Computed values

In the lab, unstrained AlN (adamantine, P63mc) shows a band gap of 6.2 eV (300 K). wurtzite AlN (-2.25% (0001) biaxial strain, out-of-plane dimension fixed) was studied in PW91, where its calculated E_gap equals 4.7 eV.